PBEsol ΔSCF on r²SCAN+rVV10 geometries gives an O atom (bonded to C and Ga) of gaseous isopropoxodimethylgallium (GaMe2(OiPr)) (single molecule in vacuum) (remark: its lab check passed, but lacked some of these elements) a core-level O 1s binding energy (from the vacuum level, calibrated to one measured line) of 536.61 eV and a core-level O 1s binding-energy shift (relative to O bonded to 2 H in gaseous H2O) of -3.29 eV. r2SCAN meta-GGA predicts that Al at the Σ27(115)[1-10] STGB in fcc Cu (replacing the most tightly squeezed copper atom, one solute atom for every 1.00 nm²) (remark: this method missed its lab check) has a segregation energy from a substitutional site in bulk Cu (negative if bound) of 0.09 eV. transition-state theory on optB88-vdW//r²SCAN+rVV10 gives the reaction [C3H7O]* + HfCl4 → Cl* + [C3H7O]HfCl3 at a full inhibitor layer of isopropanol (bound by iPrOH → C3H7O* + ½ H2; 4.0 per nm²) on bare W(110) slab (1.48 nm² surface unit cell, gas-phase pressure of 10 Pa) (remark: not checked against measurements; a higher saddle may lie on the way; an unconfirmed saddle; the separated products may be too high; with estimated vibrations) a log10 of the net rate per site in s⁻¹, ignoring competing reactions (150 °C) of -11.1, a log10 of the net rate per site in s⁻¹, ignoring competing reactions (250 °C) of -9.2 and a log10 of the net rate per site in s⁻¹, ignoring competing reactions (350 °C) of -7.8. r²SCAN + a Boltzmann size-effect model predicts that B2 PdAl ((110) single crystal, transport along [001], fully diffuse surface scattering (p = 0)) (remark: not checked against measurements; its bulk resistivity comes from a calculation that missed its lab check) has a thin-film resistivity at 295 K (5 nm thick) of 14.7 μΩ cm, a thin-film resistivity at 295 K (10 nm thick) of 11.5 μΩ cm and a thin-film resistivity at 295 K (20 nm thick) of 9.55 μΩ cm. r²SCAN+rVV10 gives ZrO2:Sr (Pca2₁, 3.12% cation-site substitution, 1.56% of O sites vacant for charge balance) ((111) film biaxially strained by -1%, one Zr31SrO63 SQS, P reversal in 32 f.u., lowest path found, path unconstrained) a volume per cation site (at the transition state) of 33.84 Å³ and a calculated band gap (at the transition state) of 4.19 eV. CCSD(T)//ωB97X-D3(BJ) gives the gas-phase dissociative ionization e⁻ + MeSO3H → CH3SO3⁺ (rearranged) + H + 2 e⁻ (parent molecule: methanesulfonic acid) (remark: not checked against measurements) a thermochemical threshold energy at 0 K of 13.17 eV. r²SCAN+rVV10 gives one Xe atom in organosilicate glass (SiCOH) with one methyl group to three Si (modelled as Si30C10O55H30) (at one cell's bottleneck, centred 1.46 Å from the nearest atom of the undisturbed glass, closest contact Xe to H 2.86 Å, at the transition state) (remark: the glass is a bond-switching model) a harmonic wavenumber of the guest with the glass held still (highest mode) of 100 cm-1 and a harmonic wavenumber of the guest with the glass held still (2nd highest mode) of 70 cm-1. r2SCAN meta-GGA gives an In atom (bonded to 5 O; 3.26 Å from the defect) at interstitial H (charge -1; as a hydroxyl; nearest metals Zn at 2.4 Å, Zn at 2.5 Å, Zn at 2.6 Å, In at 3.3 Å and Ga at 3.4 Å) in low-density non-crystalline InGaZnO4 (mass density 5.53 g/cm³) (remark: not checked against measurements; a learned potential made the glass; it may ionize in a larger cell; metals trap two of the electrons, and in HSE06 such forms are almost never as stable as charge +1; includes a lasting rearrangement of the glass; without the cell's charged background, about 0.2 eV higher per unit of positive charge; with the core hole its sign may differ) an initial-state In 1s binding-energy shift (relative to its element's mean in the defect-free film) of -0.20 eV and an initial-state In 1s binding-energy shift (relative to the same atom without the defect) of -0.37 eV. r2SCAN meta-GGA gives oxygen in an interstitial position in Pt (space group Fm-3m, no. 225) (p(O2) = 1 bar, compound formation neglected) (remark: this method missed its lab check on heats of solution; run without spin, though r2SCAN would give the crystal moments) a log10 of the solubility in O atoms per host atom (100 °C) of -24.6, a log10 of the solubility in O atoms per host atom (400 °C) of -15.7 and a log10 of the solubility in O atoms per host atom (800 °C) of -11.5. r2SCAN meta-GGA gives a Zn atom (bonded to 4 O; 3.83 Å from the defect) at an O vacancy (charge +2; the missing O was bonded to 1 In, 1 Ga and 1 Zn; nearest metals Zn at 2.2 Å, In at 2.2 Å, Ga at 2.3 Å, Zn at 3.3 Å and In at 3.4 Å) in amorphous multicomponent oxide with In, Ga and Zn cations in a mole ratio of 4:2:3 (remark: not checked against measurements; a learned potential made the glass; without the cell's charged background, about 0.2 eV higher per unit of positive charge; with the core hole its sign may differ) an initial-state Zn 1s binding-energy shift (relative to its element's mean in the defect-free film) of -0.54 eV and an initial-state Zn 1s binding-energy shift (relative to the same atom without the defect) of -0.67 eV. HSE06 hybrid DFT predicts that an O vacancy with added 2 F near the interface of amorphous Al2O3 on amorphous In3GaZn2O8 (5.2 Å into the amorphous Al2O3 from interface 1) (remark: one site in one model; a nearby site is lower; a lower state of another sort isn't counted; a lower structure may be missing; not checked against measurements) has a passivation reaction energy (negative if exothermic) exchanging atoms with F2 molecules (Fermi level at mid-gap of amorphous In3GaZn2O8) of -5.55 eV and a passivation reaction energy (negative if exothermic) from 2 HF, releasing H2 (Fermi level at mid-gap of amorphous In3GaZn2O8) of 0.26 eV. DD-RSH-CAM predicts that phosphorus incorporated on the nitrogen sublattice in sinoite (Si2ON2) (remark: this charge state isn't settled) has a distance from the P atom to its nearest neighbour, Si (charge -3) of 2.09 Å and a displacement of the P atom from the lattice site (charge -3) of 2.28 Å. DD-r²SCAN gives fluorine incorporated on the carbon sublattice next to a silicon-site vacancy in 4H-SiC (space group P63mc, no. 186) (Si_h–C_k site pair, total magnetization 1 μ_B (q = +2) and 2 μ_B (q = +1)) (remark: may be a broken-symmetry spin state; such values missed their lab check) an emission width at 0 K (electron capture at charge +2) of 0.34 eV and an emission width at 0 K (hole capture at charge +1) of 0.34 eV. LC-ωPBE-D3(BJ)/SMD//B3LYP-D4 with no outer waters predicts that the aqueous conversion of [TaO(H3SiO4)(OH)3(H2O)]⁻ (distorted octahedral, singlet, ligand bound by 1 O, protonated at O ×3) to [Ta(H3SiO4)(OH)5]⁻ (octahedral, singlet, ligand bound by 1 O, protonated at O ×3) (balanced by liquid water; ligand, in any protonation state: silicate) (remark: not checked against measurements) has a standard Gibbs energy change at 25 °C of -7.5 kJ/mol. r²SCAN+rVV10//rev-vdW-DF2 gives the elementary step CF2CCHC(CF2)OH* + * → CF2CCHC(CF2)O* + H* on θ-CuAl2(001) with Al termination (remark: not checked against measurements) a reaction energy (each species adsorbed separately) of -0.68 eV. HSE06 hybrid DFT predicts that HfSiTe (space group P4/nmm, no. 129) (structure optimized with r2SCAN) (remark: without dispersion, so weakly bound layers or chains may lie too far apart) has a ballistic conductance per area (across the (001) plane) of 0.0590 ×10¹⁵ S/m², a ballistic conductance per area (across the (100) plane) of 0.334 ×10¹⁵ S/m², a ballistic conductance per area (across the (110) plane) of 0.314 ×10¹⁵ S/m², a ballistic conductance per area (across the (101) plane) of 0.316 ×10¹⁵ S/m² and a ballistic conductance per area (across the (111) plane) of 0.305 ×10¹⁵ S/m². r²SCAN-D4//PBE0-D3(BJ) predicts that the gas-phase reaction BiI3 + H2O → BiI2(OH) + HI (remark: not checked against measurements) has a reaction enthalpy at 298 K of 93.3 kJ/mol. HISS gives tellurium incorporated on the oxygen sublattice in beta-Ga2O3 (oxygen site having 3 gallium neighbours, mean distance 1.91 Å, excess of spin-up over spin-down worth 0 μB at charge +6 and 1 μB at charge +5, charge +6 relaxed to a metastable form) (remark: it has rearranged away from the named sites; the same atoms are lower as another defect; one charge is never the lowest (negative U); an unsure charge correction; from an extrapolated curve; such barriers missed their lab check, and real ones can be far lower) a classical capture barrier from the configuration-coordinate curves (electron capture at charge +6) of 0.54 eV. GGA-PBEsol gives the band of the rock of CH3 bonded to C (mixed with the C-C stretch of CH3 bonded to C; the lower in wavenumber of 2 such; one mode per cell) at the reacting site after the step EtSH → SEt* + H* (EtSH dissociates at a bond to H) on Ru(0001) (clean) (supercell cross-section 1.0 nm²) (remark: such values missed their lab check in r2SCAN+rVV10; the product may have lower forms) a harmonic wavenumber of 936 cm-1. PBEsol on HSE06 geometries predicts that copper in an interstitial position in monoclinic HfO2 (space group P21/c, no. 14) (charge +2, spin 1/2, about Ci symmetry, nucleus: Hf with 7 O at 2.03 to 2.25 Å, 3.78 Å from the atom with the most spin, mean of 2 alike) has a net spin on the atom (in its Voronoi cell) of 0.003 electrons. r²SCAN-D4//PBE0-D3(BJ) predicts that the gas-phase reaction Al(vinyl)Cl2 → AlHCl2 + C2H2 (remark: not checked against measurements) has a reaction enthalpy at 298 K of 200.7 kJ/mol. r²SCAN with HSE06 band edges gives indium incorporated on the tin sublattice in rutile SnO2 (space group P42/mnm, no. 136) (dopant-favourable growth limit, (Δμ_In, Δμ_Sn) = (-2.98, -3.41) eV with respect to the elements) (remark: not checked against measurements) a formation energy with Fermi level at valence band top (charge +1) of 2.55 eV, a formation energy with Fermi level at valence band top (charge -1) of 2.96 eV and a formation energy with Fermi level in mid gap of 1.54 eV. transition-state theory on optB88-vdW//r²SCAN+rVV10 (no better than guessing on published processes) predicts that the initial uptake of MoOF4 after the inhibitor (dimethylamino)trimethylsilane (100 Pa; a full layer wherever it stays) on bare Mo(110) vs. a-SiO2 (4.1 OH/nm²) (precursor supplied at 10 Pa) (remark: r2SCAN+rVV10 missed its lab check on sticking probabilities; first steps on ideal surfaces, not a film's selectivity; one patch of a glass that a learned potential made; the slab has a lower form; this approach missed its lab check on selectivity; uptake on Mo(110) may be too high) has a log10 of the uptake rate on Mo(110) over that on SiO2 (250 °C) of 11.5. r2SCAN meta-GGA predicts that an O atom (bonded to 3 In and 1 Zn; 3.26 Å from the defect) at an O vacancy (charge 0; the missing O was bonded to 2 In and 2 Zn; nearest metals In at 1.4 Å, Zn at 1.8 Å, Zn at 2.6 Å, In at 2.6 Å and Zn at 3.1 Å) in amorphous multicomponent oxide with In, Ga and Zn cations in a mole ratio of 5:1:3 (remark: such values missed their lab check; a learned potential made the glass; the sign means little, as η is near 1) has a quadrupole coupling C_Q of ¹⁷O of 1.96 MHz and a field-gradient asymmetry η of 0.94. RPBE on r²SCAN+rVV10 geometries predicts that single Fe atom on free-standing monolayer 1H-WS2 with one S of the top layer substituted by O (remark: not checked against measurements; assumes that the spin changes freely) has a barrier to pass through the sheet from where it lands (from above) of 3.22 eV and a barrier to pass through the sheet from where it lands (from below) of 3.64 eV. r²SCAN on r²SCAN+rVV10 geometries gives 2H-WS2 (space group P63/mmc) doped with 2.3×10²¹ cm⁻³ bromine occupying 6.25% of the sulfur sites (layered bulk, neutral dopants in a periodic supercell, undoped r2SCAN+rVV10 lattice parameters, without SOC) (remark: not checked against measurements) a shift on doping of the lowest level into which the conduction band edge splits of -0.457 eV, a spectral weight of the lowest level into which the conduction band edge splits of 26 %, a shift on doping of the second-lowest level into which the conduction band edge splits of -0.222 eV, a spectral weight of the second-lowest level into which the conduction band edge splits of 27 %, a shift on doping of the third-lowest level into which the conduction band edge splits of -0.102 eV and a spectral weight of the third-lowest level into which the conduction band edge splits of 30 %. transition-state theory on HSE06-D3(BJ)//r²SCAN+rVV10 predicts that the reaction Ge2H6(g) + Cl* → GeH3* + GeH3Cl(g) (exchange with a surface group; the two bonds swap partners) at a surface Ge atom next to Ge on Cl-terminated Si(001)-(2×1) (periodic surface cell, 2.36 nm²) (remark: not checked against measurements) has a log10 of the rate of crossing the barrier in s⁻¹ (from the gas at 1 Torr, per free site, 400 °C) of -12.7, a log10 of the rate of crossing the barrier in s⁻¹ (from the gas at 1 Torr, per free site, 600 °C) of -9.4, a log10 of the rate of crossing the barrier in s⁻¹ (from the gas at 1 Torr, per free site, 800 °C) of -7.3, a log10 of the rate of crossing the barrier in s⁻¹ (from the gas at 1 Torr, per free site, 1000 °C) of -5.9, a log10 of the rate constant of crossing the barrier in s⁻¹ (from the adsorbed state, 400 °C) of -4.4 and a log10 of the rate constant of crossing the barrier in s⁻¹ (from the adsorbed state, 600 °C) of -0.9. HSE06 ΔSCF on r²SCAN geometries gives an In atom (neighbours O at 2.05, 2.15, 2.15, 2.16 and 2.33 Å; nearest metal In at 3.16 Å; 2.83 Å from the defect) at an O vacancy (charge +2; the missing O was bonded to 3 In; nearest metals In at 2.5 Å, In at 2.7 Å, In at 2.8 Å, In at 2.9 Å and In at 3.6 Å) in amorphous In2O3 (remark: not checked against measurements; a learned potential made the glass; without the cell's charged background, about 0.2 eV higher per unit of positive charge) a core-level In 3d binding-energy shift (relative to its element's mean in the defect-free film) of 0.45 eV. rev-vdW-DF2//r²SCAN+rVV10 predicts that Hf(NO3)4 adsorbed on methyl-functionalized amorphous SiO2 (model of SiOCH) with 2.8 Si-CH3/nm² and 1.4 OH/nm² (simulation cell cross-section 1.45 nm²) (remark: not checked against measurements; one patch of a glass that a learned potential made; the slab may have a lower form) has a molecular adsorption energy (negative if bound) of -0.84 eV. transition-state theory on rev-vdW-DF2//r²SCAN+rVV10 (no better than guessing on published processes) gives the initial uptake of tricarbonyl(2,3-dimethylbutadiene)ruthenium with no inhibitor on bare C54-TiSi2(001) versus methylated amorphous SiO2 (a model of SiOCH), with 2.8 Si-CH3 and 1.4 OH per nm² (precursor at 10 Pa) (remark: this method missed its lab check on sticking probabilities; first steps on ideal surfaces, not a film's selectivity; one patch of a glass that a learned potential made; the limits are for a further step that takes 1 s or no time; the slab has a lower form; the slab may have a lower form; this approach missed its lab check on selectivity; uptake on SiOCH may be too low; uptake on TiSi2(001) may be too high) a lower limit of log10 of the uptake rate on TiSi2(001) over that on SiOCH (250 °C) of 12.6, a lower limit of log10 of the uptake rate on TiSi2(001) over that on SiOCH (350 °C) of 11.6, a upper limit of log10 of the uptake rate on TiSi2(001) over that on SiOCH (250 °C) of 15.0 and a upper limit of log10 of the uptake rate on TiSi2(001) over that on SiOCH (350 °C) of 14.0. rev-vdW-DF2 gives CH3O adsorbed on the Si-terminated C54 TiSi2(111) surface a shortest bond from adsorbate O to surface Si of 1.72 Å, a shortest bond from adsorbate O to surface Ti of 2.22 Å, a C-H bond length within the adsorbate of 1.10 Å and a C-O bond length within the adsorbate of 1.45 Å. r²SCAN+rVV10//rev-vdW-DF2 predicts that AlCl3(ads) on Ir(111) (remark: the same calculation in rev-vdW-DF2 missed its lab check) has an adsorption energy (negative if bound) of -2.46 eV and a formation energy (against Al(s), HCl(g) and H2(g)) of -5.59 eV.